First-principles data

r2SCAN run on Ba2Ti3O8 (P4bm, tetragonal) finished: density = 4.21 g/cm³, energy above competing phases = 88 meV/atom, cohesive energy = 6.46 eV/atom; vs experimental value: Ba2Ti3O8 (phase not stated): density 5.91 g/cm³
r²SCAN+rVV10 run on SrCuP (P63/mmc, hexagonal) finished: density = 4.93 g/cm³, energy above competing phases = -125 meV/atom, cohesive energy = 4.17 eV/atom
rev-vdW-DF2 run on Pb2OSe (P21/m, monoclinic) finished: density = 8.24 g/cm³, energy above competing phases = 60 meV/atom
r²SCAN+rVV10 run on hexagonal argentous oxide (P-3m1, trigonal) finished: density = 9.21 g/cm³, energy above competing phases = 77 meV/atom, cohesive energy = 3.14 eV/atom, states at Fermi level = 0.47 per eV per atom; vs experimental value: Ag2O (Pn-3m): cohesive energy 2.92 eV per atom (heats of formation); Ag2O (cubic, Pn-3m): density 7.243 g/cm³ (298 K, X-ray density)
r²SCAN+rVV10 run on CsRbCl2 (P4/mmm) finished: density = 3.79 g/cm³, energy above competing phases = 5 meV/atom, cohesive energy = 3.36 eV/atom
r²SCAN+rVV10 run on potassium bisulfide (R3m, rhombohedral) finished: density = 1.79 g/cm³, energy above competing phases = -171 meV/atom, cohesive energy = 3.03 eV/atom; vs experimental value: KSH (rhombohedral, R-3m): density 1.69 g/cm³ (directly measured, not from X-rays)
r2SCAN run on Cs6W2MoO12 (C2/c, monoclinic) finished: density = 5.17 g/cm³, energy above competing phases = 12 meV/atom, cohesive energy = 5.18 eV/atom
PBEsol run on MgZr2S4 (P2/m, monoclinic) finished: density = 4.10 g/cm³, states at Fermi level = 0.38 per eV per atom
r2SCAN run on LiAgTe (Pnma) finished: density = 5.51 g/cm³, energy above competing phases = 72 meV/atom, cohesive energy = 2.82 eV/atom
r²SCAN+rVV10 run on Cs3TaS4 (I-43m, cubic) finished: density = 4.06 g/cm³, energy above competing phases = 69 meV/atom, cohesive energy = 4.35 eV/atom
r2SCAN run on Li12ScF15 (C2/m, monoclinic) finished: density = 2.79 g/cm³, energy above competing phases = 14 meV/atom, cohesive energy = 4.60 eV/atom
r2SCAN run on TiRe (Pm-3m) finished: density = 13.00 g/cm³, cohesive energy = 6.54 eV/atom, states at Fermi level = 0.71 per eV per atom
r2SCAN run on YZrSCl2 (C2/m) finished: density = 3.95 g/cm³, energy above competing phases = 234 meV/atom, cohesive energy = 5.04 eV/atom
r2SCAN run on NaLiS (P4/nmm, tetragonal) finished: density = 1.97 g/cm³, energy above competing phases = -10 meV/atom, cohesive energy = 3.27 eV/atom
r2SCAN run on DyThSbO2 (P4/nmm) finished: density = 9.12 g/cm³, energy above competing phases = 52 meV/atom
r2SCAN run on Zr6BiSb (Pm-3) finished: density = 8.09 g/cm³, energy above competing phases = 81 meV/atom, cohesive energy = 5.24 eV/atom, states at Fermi level = 1.35 per eV per atom
PBEsol run on CaHo3Ni4B16 (I-4m2, tetragonal) finished: density = 6.66 g/cm³, states at Fermi level = 0.18 per eV per atom
r2SCAN run on MgCd2P2 (P-3m1) finished: density = 5.02 g/cm³, energy above competing phases = 59 meV/atom, cohesive energy = 2.44 eV/atom
r²SCAN+rVV10 run on BaAgSF (P4/nmm) finished: density = 5.95 g/cm³, energy above competing phases = -53 meV/atom, cohesive energy = 4.64 eV/atom
r2SCAN run on Li2BeB (P21/m) finished: density = 1.07 g/cm³, cohesive energy = 3.38 eV/atom, states at Fermi level = 0.19 per eV per atom
r2SCAN run on ordered W0.5Mo0.5B2 (P-6m2, hexagonal) finished: density = 9.38 g/cm³, energy above competing phases = 52 meV/atom, cohesive energy = 6.73 eV/atom, states at Fermi level = 0.12 per eV per atom
PBEsol run on Ba2N (R-3m) finished: density = 4.80 g/cm³, states at Fermi level = 0.80 per eV per atom
r²SCAN+rVV10 run on NaTl2GaSb2 (Ibam) finished: density = 7.15 g/cm³, energy above competing phases = 52 meV/atom, cohesive energy = 2.58 eV/atom, states at Fermi level = 0.18 per eV per atom
r2SCAN run on LiSCN (Pmn21) finished: density = 1.77 g/cm³, energy above competing phases = 154 meV/atom, cohesive energy = 4.65 eV/atom